SiC [P63mc, hexagonal], substitutional Cr on the Si site at the Si-core 30° Shockley partial in the basal plane, 4H polytype, Burgers vector 1/3⟨1-100⟩, line along ⟨11-20⟩, glide plane (0001), core structure: glide set, with its core atoms paired along the line, one defect per 12.3 Å of line by r2SCAN -> distance from Cr to its nearest atom (at the core, charge 0) 1.95 Å, Löwdin charge of Cr (at the core, charge 0) 1.09 e, Hirshfeld moment of Cr (at the core, charge 0) 1.97 μB, distance of its best site from the core's centre (charge 0) 2.5 Å, excess Voronoi volume of its best site in the clean core (charge 0) -3.1 %